Relaxed structures from a DFT study of N on O's site in GeO2 (P42/mnm)

They can include metastable forms, forms that only their symmetry keeps from distorting, and reference structures, such as a clean host or a free molecule. Many lattices were held, and may come from another functional. Learned potentials proposed many of the starting structures, and made any amorphous part.

A supercell with the defect (28 Ge, 1 N and 55 O atoms, charge -1), relaxed in r2SCAN:
84
Lattice="-4.4116 0 8.6103 -8.8233 -4.4116 0 4.4116 -8.8233 -2.8701" pbc="T T T"
O -5.253 -12.384 -1.453
Ge -2.206 -11.014 -1.435
O -3.563 -9.664 -1.43
O 0.838 -9.686 -1.429
O -0.854 -7.958 -1.428
Ge -2.204 -6.611 -1.432
Ge 2.215 -6.626 -1.437
O 0.85 -5.277 -1.434
O -5.766 -10.167 -0.003
O -1.362 -10.165 0.002
Ge -4.426 -8.803 -0.006
Ge 0 -8.822 0.011
O -7.444 -7.512 0.024
O -3.051 -7.474 0.005
O 1.36 -7.478 -0.002
O -5.733 -5.777 0.026
O -1.348 -5.755 0.002
Ge -4.419 -4.423 0.003
Ge 0.012 -4.404 0
O -3.069 -3.08 -0.005
O -1.399 -1.346 0.014
O -5.261 -12.374 1.426
Ge -6.613 -11.022 1.436
Ge -2.223 -11.032 1.435
O -3.574 -9.682 1.425
O -5.262 -7.963 1.444
Ge -6.616 -6.619 1.438
Ge -2.192 -6.624 1.44
O -3.55 -5.271 1.439
O 0.85 -5.273 1.435
O -0.85 -3.551 1.434
O -5.262 -3.548 1.44
Ge -2.216 -2.211 1.43
O -0.839 -7.971 1.451
O -7.964 -5.28 1.454
O -7.466 -11.851 2.855
O -5.756 -10.16 2.875
O -1.399 -10.171 2.851
Ge 0.033 -8.858 2.906
Ge -8.819 -8.826 2.871
Ge -4.407 -8.823 2.87
O -7.461 -7.484 2.877
O -3.064 -7.474 2.865
O -5.76 -5.761 2.874
O -1.358 -5.746 2.867
Ge -8.825 -4.414 2.857
Ge -4.409 -4.416 2.869
O -7.473 -3.061 2.867
O -3.055 -3.074 2.865
O -1.355 -1.35 2.862
Ge -6.623 -11.032 4.307
O -7.972 -9.675 4.313
O -3.563 -9.68 4.306
O -9.669 -7.963 4.295
O -5.258 -7.955 4.308
O -0.881 -7.931 4.306
Ge -6.615 -6.614 4.308
Ge -2.197 -6.626 4.305
O -7.963 -5.267 4.297
O -3.563 -5.285 4.3
O -5.266 -3.555 4.302
Ge -2.202 -2.207 4.3
O -3.555 -0.87 4.285
O -5.756 -10.157 5.738
Ge -8.838 -8.808 5.748
Ge -4.41 -8.82 5.745
O -7.466 -7.472 5.742
O -3.068 -7.472 5.747
O -10.144 -5.778 5.712
O -5.763 -5.752 5.743
O -1.365 -5.742 5.746
Ge -8.831 -4.423 5.736
Ge -4.397 -4.407 5.736
O -7.483 -3.079 5.743
O -3.032 -3.102 5.713
O -7.468 -11.849 5.759
O -9.685 -7.941 7.176
Ge -11.095 -6.551 7.175
O -7.971 -5.275 7.176
O -9.682 -3.561 7.175
O -5.258 -3.55 7.173
Ge -6.616 -2.205 7.173
N -3.566 -0.861 7.174
Ge -13.203 -4.447 8.573

A supercell with the defect (28 Ge, 1 N and 55 O atoms, charge -1), relaxed in HSE06:
84
Lattice="-4.4116 0 8.6103 -8.8233 -4.4116 0 4.4116 -8.8233 -2.8701" pbc="T T T"
O -5.249 -12.386 -1.452
Ge -2.206 -11.014 -1.435
O -3.565 -9.662 -1.431
O 0.835 -9.683 -1.429
O -0.85 -7.96 -1.428
Ge -2.204 -6.61 -1.432
Ge 2.215 -6.626 -1.437
O 0.847 -5.274 -1.433
O -5.77 -10.169 -0.003
O -1.365 -10.167 0.001
Ge -4.426 -8.802 -0.007
Ge 0 -8.822 0.011
O -7.444 -7.507 0.024
O -3.048 -7.471 0.005
O 1.363 -7.475 -0.002
O -5.738 -5.776 0.026
O -1.351 -5.757 0.003
Ge -4.42 -4.422 0.004
Ge 0.013 -4.402 0.001
O -3.067 -3.078 -0.005
O -1.402 -1.352 0.014
O -5.257 -12.375 1.425
Ge -6.612 -11.022 1.436
Ge -2.223 -11.032 1.434
O -3.577 -9.68 1.424
O -5.258 -7.964 1.443
Ge -6.616 -6.619 1.438
Ge -2.192 -6.623 1.44
O -3.555 -5.269 1.439
O 0.848 -5.27 1.436
O -0.847 -3.554 1.435
O -5.258 -3.55 1.44
Ge -2.217 -2.211 1.43
O -0.836 -7.973 1.451
O -7.967 -5.278 1.454
O -7.461 -11.847 2.854
O -5.759 -10.161 2.874
O -1.402 -10.176 2.851
Ge 0.033 -8.858 2.905
Ge -8.819 -8.826 2.871
Ge -4.407 -8.823 2.87
O -7.458 -7.481 2.877
O -3.061 -7.472 2.864
O -5.763 -5.763 2.875
O -1.361 -5.749 2.867
Ge -8.824 -4.415 2.857
Ge -4.41 -4.416 2.869
O -7.469 -3.059 2.867
O -3.051 -3.072 2.865
O -1.358 -1.352 2.862
Ge -6.623 -11.032 4.307
O -7.976 -9.672 4.313
O -3.566 -9.679 4.306
O -9.666 -7.964 4.296
O -5.255 -7.957 4.308
O -0.88 -7.931 4.305
Ge -6.614 -6.614 4.308
Ge -2.196 -6.627 4.306
O -7.967 -5.266 4.298
O -3.565 -5.282 4.301
O -5.262 -3.558 4.302
Ge -2.203 -2.206 4.299
O -3.558 -0.868 4.284
O -5.759 -10.158 5.738
Ge -8.838 -8.807 5.749
Ge -4.411 -8.82 5.744
O -7.463 -7.469 5.742
O -3.065 -7.47 5.748
O -10.149 -5.777 5.712
O -5.766 -5.754 5.743
O -1.367 -5.745 5.746
Ge -8.831 -4.422 5.735
Ge -4.396 -4.406 5.736
O -7.481 -3.077 5.742
O -3.032 -3.097 5.713
O -7.463 -11.844 5.759
O -9.681 -7.944 7.176
Ge -11.099 -6.545 7.174
O -7.975 -5.273 7.175
O -9.68 -3.562 7.175
O -5.255 -3.552 7.173
Ge -6.616 -2.206 7.173
N -3.57 -0.856 7.175
Ge -13.203 -4.445 8.574

A supercell with the defect (28 Ge, 1 N and 55 O atoms, charge -1), relaxed in PBEsol:
84
Lattice="-4.4116 0 8.6103 -8.8233 -4.4116 0 4.4116 -8.8233 -2.8701" pbc="T T T"
O -5.248 -12.38 -1.454
Ge -2.205 -11.013 -1.435
O -3.568 -9.668 -1.431
O 0.832 -9.69 -1.428
O -0.849 -7.953 -1.428
Ge -2.204 -6.61 -1.432
Ge 2.215 -6.626 -1.437
O 0.844 -5.281 -1.433
O -5.771 -10.163 -0.004
O -1.367 -10.16 0.002
Ge -4.426 -8.801 -0.007
Ge -0.001 -8.821 0.011
O -7.436 -7.518 0.023
O -3.045 -7.478 0.005
O 1.365 -7.482 -0.002
O -5.736 -5.774 0.026
O -1.353 -5.749 0.003
Ge -4.419 -4.421 0.003
Ge 0.012 -4.402 0.001
O -3.064 -3.083 -0.006
O -1.404 -1.34 0.015
O -5.255 -12.369 1.426
Ge -6.611 -11.021 1.436
Ge -2.223 -11.032 1.434
O -3.579 -9.687 1.424
O -5.256 -7.958 1.444
Ge -6.615 -6.619 1.438
Ge -2.191 -6.622 1.44
O -3.554 -5.274 1.439
O 0.845 -5.277 1.435
O -5.257 -3.543 1.44
O -0.845 -3.546 1.435
Ge -2.218 -2.211 1.43
O -0.833 -7.966 1.453
O -7.969 -5.285 1.452
O -7.462 -11.855 2.854
O -5.761 -10.156 2.875
O -1.403 -10.165 2.851
Ge 0.034 -8.858 2.906
Ge -8.819 -8.826 2.871
Ge -4.406 -8.823 2.87
O -7.456 -7.488 2.877
O -3.059 -7.476 2.865
O -5.765 -5.756 2.874
O -1.364 -5.74 2.868
Ge -8.825 -4.414 2.857
Ge -4.41 -4.416 2.869
O -7.467 -3.066 2.866
O -3.049 -3.078 2.865
O -1.36 -1.345 2.862
Ge -6.623 -11.033 4.307
O -7.977 -9.679 4.313
O -3.567 -9.685 4.307
O -9.663 -7.957 4.295
O -5.253 -7.951 4.308
O -0.876 -7.927 4.306
Ge -6.614 -6.614 4.308
Ge -2.197 -6.625 4.306
O -7.967 -5.271 4.297
O -3.569 -5.289 4.3
O -5.26 -3.55 4.302
Ge -2.203 -2.206 4.3
O -3.561 -0.874 4.286
O -5.761 -10.153 5.738
Ge -8.839 -8.806 5.748
Ge -4.41 -8.82 5.744
O -7.46 -7.477 5.742
O -3.064 -7.475 5.747
O -10.147 -5.775 5.713
O -5.768 -5.747 5.743
O -1.371 -5.737 5.746
Ge -8.83 -4.422 5.735
Ge -4.397 -4.407 5.737
O -7.477 -3.082 5.743
O -3.026 -3.106 5.714
O -7.464 -11.853 5.759
O -9.68 -7.935 7.176
Ge -11.096 -6.549 7.174
O -7.976 -5.279 7.176
O -9.679 -3.558 7.175
O -5.252 -3.544 7.173
Ge -6.614 -2.204 7.173
N -3.572 -0.866 7.175
Ge -13.203 -4.446 8.574

A supercell with the defect (28 Ge, 1 N and 55 O atoms, charge -1), relaxed in RPBE:
84
Lattice="-4.4116 0 8.6103 -8.8233 -4.4116 0 4.4116 -8.8233 -2.8701" pbc="T T T"
O -5.247 -12.375 -1.455
Ge -2.206 -11.013 -1.435
O -3.568 -9.672 -1.431
O 0.832 -9.695 -1.428
O -0.849 -7.948 -1.428
Ge -2.204 -6.61 -1.432
Ge 2.216 -6.627 -1.437
O 0.843 -5.288 -1.433
O -5.77 -10.158 -0.004
O -1.367 -10.155 0.002
Ge -4.427 -8.8 -0.007
Ge -0.002 -8.82 0.012
O -7.434 -7.524 0.022
O -3.045 -7.483 0.005
O 1.365 -7.487 -0.002
O -5.735 -5.77 0.025
O -1.353 -5.744 0.003
Ge -4.419 -4.421 0.004
Ge 0.012 -4.402 0.001
O -3.063 -3.087 -0.006
O -1.404 -1.333 0.015
O -5.256 -12.364 1.426
Ge -6.611 -11.022 1.436
Ge -2.222 -11.032 1.434
O -3.58 -9.692 1.423
O -5.256 -7.954 1.445
Ge -6.615 -6.619 1.437
Ge -2.191 -6.623 1.44
O -3.553 -5.278 1.439
O 0.845 -5.283 1.435
O -5.257 -3.538 1.44
O -0.844 -3.54 1.434
Ge -2.217 -2.21 1.43
O -0.833 -7.961 1.453
O -7.969 -5.29 1.452
O -7.463 -11.86 2.854
O -5.761 -10.152 2.875
O -1.404 -10.158 2.85
Ge 0.036 -8.86 2.907
Ge -8.818 -8.826 2.871
Ge -4.406 -8.824 2.871
O -7.455 -7.493 2.876
O -3.059 -7.482 2.865
O -5.764 -5.751 2.874
O -1.364 -5.735 2.868
Ge -8.825 -4.414 2.857
Ge -4.409 -4.415 2.869
O -7.468 -3.071 2.866
O -3.049 -3.083 2.866
O -1.359 -1.34 2.862
Ge -6.625 -11.034 4.307
O -7.977 -9.684 4.313
O -3.567 -9.69 4.307
O -9.662 -7.951 4.294
O -5.253 -7.946 4.308
O -0.874 -7.923 4.306
Ge -6.614 -6.614 4.307
Ge -2.196 -6.626 4.306
O -7.966 -5.274 4.296
O -3.569 -5.295 4.3
O -5.259 -3.543 4.302
Ge -2.202 -2.206 4.3
O -3.56 -0.879 4.286
O -5.762 -10.149 5.737
Ge -8.839 -8.806 5.748
Ge -4.411 -8.82 5.744
O -7.461 -7.481 5.742
O -3.064 -7.48 5.747
O -10.146 -5.771 5.713
O -5.768 -5.741 5.743
O -1.37 -5.732 5.746
Ge -8.83 -4.421 5.735
Ge -4.397 -4.407 5.737
O -7.477 -3.086 5.743
O -3.024 -3.113 5.714
O -7.466 -11.858 5.759
O -9.681 -7.929 7.176
Ge -11.095 -6.55 7.174
O -7.975 -5.283 7.176
O -9.68 -3.553 7.175
O -5.251 -3.538 7.173
Ge -6.612 -2.203 7.173
N -3.572 -0.872 7.175
Ge -13.201 -4.448 8.572
